Simulation summary

Formula  Space group  Case  Method  Remark  Result
monoclinic ordered Y3Sc0.5In0.5N4  C2/m, No. 12  +1.5% strain applied along the [100] axis  r²SCAN  -  hole effective mass (harmonic mean over directions) 0.557 m_0; strain energy 2.933 meV atom⁻¹; uniaxial normal stress (compression negative) 4.683 GPa
orthorhombic NbScSr2O6  Amm2, No. 38  (010) in-plane biaxial strain of +3%  GGA-PBEsol  doubtful  hole effective mass (harmonic mean over directions) 1.496 m_0
ScBi2GaO6  R-3  -  GGA-PBEsol  -  hole effective mass (harmonic mean over directions) 1.673 m_0
Cd2SnGeO6  R3  -  GGA-PBE  -  hole effective mass (harmonic mean over directions) 2.063 m_0